DFT results

Compound  Case  Theory  Remark  Result
V_O in a-Ga-Zn-O (Ga:Zn = 1:1)  mean over 5 sampled sites, local environment of O: 2 Ga + 2 Zn  HSE06  a learned potential made the glass; not checked against measurements  minimum activation energy for a single vacancy jump, charge state +2 0.74 eV
an O vacancy in amorphous In-W oxide (In:W = 14:1)  mean over 3 sites with 1 In around the O site  HSE06  a learned potential made the glass; not checked against measurements  minimum activation energy for a single vacancy jump, charge state +2 0.72 eV
an O vacancy holding one H in amorphous In-Ti oxide (In:Ti = 5:1)  mean over 3 sites with 2 In + 1 Ti around the site  HSE06  a learned potential made the glass; not checked against measurements; in r2SCAN it would probably ionise first at some sites  lowest Eb, metal-bound H → OH, single hop, charge +1 0.87 eV
Cl on O's site in amorphous In-Ga-Zn oxide (In:Ga:Zn = 2:1:2)  mean over sites  r2SCAN  a learned potential made the glass; not checked against measurements; a lower hop is often missed; one hop doesn't show how mobile it is; the sites that gave a value needn't be typical  lowest Em for one Cl hop, q = +1 1.38 eV
Cl_i defect in amorphous In-Zn oxide, cation ratio In:Zn = 1:5  site average  HISS  a learned potential made the glass; not checked against measurements; a lower hop is often missed; one hop doesn't show how mobile it is  lowest Em for one Cl hop, q = -1 1.55 eV
substitutional Cl on the O site in amorphous In-Ga-O (In:Ga = 1:1)  site average  r2SCAN  a learned potential made the glass; not checked against measurements; a lower hop is often missed; one hop doesn't show how mobile it is  lowest Em for one Cl hop, q = +1 1.86 eV
an O vacancy holding one H in amorphous In2O3 (in cells of 150 atoms)  mean over sites  r2SCAN  a learned potential made the glass; not checked against measurements; in r2SCAN it would probably ionise first at most sites  minimum single-hop migration barrier of H among metal sites, q = +1 1.34 eV
an O vacancy in amorphous Sn-Zn oxide (Sn:Zn = 1:1)  mean over 3 sites with 2 Sn + 2 Zn around the O site  HSE06  a learned potential made the glass; not checked against measurements  minimum activation energy for a single vacancy jump, charge state +2 0.59 eV